At the r2SCAN meta-GGA level, P-site C (C_P) (site 2 of 2) in InGa2PAs2 (P3m1) (sublattice concentration 1/8) (remark: doubtful: the moment doesn't fit the electron count, so bands are partly filled on this k-mesh) shows a total spin magnetic moment of the cell of 0.547 μB and a maximum site-projected spin moment of 0.031 μB.

According to PBEsol+SOC, Bi-site Ti (Ti_Bi) (next to 6 Te) in Bi2Sb4Se3Te6 (P3m1) (sublattice concentration 1/6) (remark: doubtful: the moment doesn't fit the electron count, so bands are partly filled on this k-mesh) has a total spin magnetic moment of the cell of 0.806 μB, a maximum site-projected spin moment of 0.524 μB and a largest magnitude of the atomic orbital moment μL of 0.074 μB.

According to r2SCAN meta-GGA, O-site Ge (Ge_O) in zircon-type YVO4 (sublattice concentration 1/24) has a total spin magnetic moment of the cell of 2 μB and a maximum site-projected spin moment of 0.699 μB.

At the MGGAC level, a neutral vanadium vacancy (Vac_V) in MgVSiO5 (Cc) (32-atom supercell) shows a total spin magnetic moment of the cell of 0.988 μB and a maximum site-projected spin moment of 0.605 μB.

At the GGA-PBEsol level, Mg-site In (In_Mg) (site 2 of 2) in Mg3V2O8 (Cmce) (sublattice concentration 1/6) shows a total spin magnetic moment of the cell of 1 μB and a maximum site-projected spin moment of 0.239 μB.

According to vdW-DF-cx, Lu-site Re (Re_Lu) in LuVO4 (C2/c) (sublattice concentration 1/4) (remark: doubtful: the moment doesn't fit the electron count, so bands are partly filled on this k-mesh) has a total spin magnetic moment of the cell of 3.367 μB and a maximum site-projected spin moment of 1.826 μB.

At the r2SCAN meta-GGA level, P substituting for O (site 3 of 3) in MgY2HfO6 (P21/c) (1 in 24) shows a total spin magnetic moment of the cell of 1 μB and a maximum site-projected spin moment of 0.456 μB.

At the optPBE-vdW level, Cu-site Sc (Sc_Cu) in CuBC4N4 (P-43m) (sublattice concentration 1/4) shows a total spin magnetic moment of the cell of 1.998 μB and a maximum site-projected spin moment of 0.706 μB.

At the r2SCAN meta-GGA level, I-site Te (Te_I) in a sheet of CdI2 (sublattice concentration 1/24) shows a total spin magnetic moment of the cell of 1 μB and a maximum site-projected spin moment of 0.393 μB.

According to DFT-LDA, a neutral Cd vacancy (V_Cd) in Mg2CdZn5O8 (P3m1) (64-atom supercell) has a total spin magnetic moment of the cell of 0.000 μB and a maximum site-projected spin moment of 0.000 μB.

At the HISS level, Rh substituting for Pb in PbO (P4/nmm) (1 in 16) shows a total spin magnetic moment of the cell of 1 μB and a maximum site-projected spin moment of 0.680 μB.

According to r2SCAN meta-GGA, a neutral Mn-on-Cu antisite in Mn2Rh9Cu (P4/mmm) (48-atom cell) (remark: doubtful) has a total spin magnetic moment of the cell of 31.06 μB.

At the GGA-PBEsol level, La-site K (K_La) in monoclinic LaTaO4 (sublattice concentration 1/4) shows a total spin magnetic moment of the cell of 2 μB and a maximum site-projected spin moment of 0.380 μB.

According to GGA-PBEsol, Te-site P (P_Te) (site 1 of 2) in ordered CdSe0.6Te0.4 (Cm) (sublattice concentration 1/6) (remark: doubtful) has a total spin magnetic moment of the cell of 0.315 μB and a maximum site-projected spin moment of 0.046 μB.

At the rVV10 level, O-site Cl (Cl_O) (2-fold site) in ZnP2O4H4 (Pmma) (sublattice concentration 1/16) shows a total spin magnetic moment of the cell of 1 μB and a maximum site-projected spin moment of 0.127 μB.

At the AM05 level, a neutral Rb vacancy (next to 1 Au and 5 Br) in Rb4AuBr3 (Cmmm) (32-atom cell) shows a total spin magnetic moment of the cell of 0.994 μB and a maximum site-projected spin moment of 0.338 μB.

According to r2SCAN meta-GGA, a neutral Ba vacancy (site 2 of 2) in BaBr2 (P31m) (27-atom cell) has a total spin magnetic moment of the cell of 2 μB and a maximum site-projected spin moment of 0.179 μB.

According to GGA-PBEsol, Li-site W (W_Li) (site 2 of 2) in Föppl-structure LiO (sublattice concentration 1/16) (remark: doubtful: the moment doesn't fit the electron count, so bands are partly filled on this k-mesh) has a total spin magnetic moment of the cell of 0.815 μB and a maximum site-projected spin moment of 0.204 μB.

According to GGA-PBEsol, a neutral Y vacancy (V_Y) in YAlN2 (P-4m2) (32-atom supercell) has a total spin magnetic moment of the cell of 2.999 μB and a maximum site-projected spin moment of 0.447 μB.

At the HLE17 level, O-site P (P_O) (next to 1 Nb) in InNbO4 (P2/c) (sublattice concentration 1/16) shows a total spin magnetic moment of the cell of 1.001 μB and a maximum site-projected spin moment of 0.437 μB.

At the r²SCAN+rVV10 level, vanadium-site Cr (Cr_V) in Ca2VO3 (C2/m) (sublattice concentration 1/8) shows a total spin magnetic moment of the cell of 1 μB and a maximum site-projected spin moment of 3.311 μB.

According to PBEsol+SOC, vanadium-site Sb (Sb_V) in VWMoMn (F-43m) (sublattice concentration 1/8) (remark: doubtful: the result may owe much to the strain of another method's geometry) has a total spin magnetic moment of the cell of 1.952 μB, a maximum site-projected spin moment of 0.463 μB and a largest magnitude of the atomic orbital moment μL of 0.014 μB.

At the GAM level, Ag-site Mg (Mg_Ag) in Ag3VS3Se (R3m) (sublattice concentration 1/12) shows a total spin magnetic moment of the cell of 1.001 μB and a maximum site-projected spin moment of 0.892 μB.

According to r2SCAN meta-GGA, Rh substituting for Si (site 1 of 2) in B3Si (Imma) (1 in 8) has a total spin magnetic moment of the cell of 1 μB and a maximum site-projected spin moment of 0.390 μB.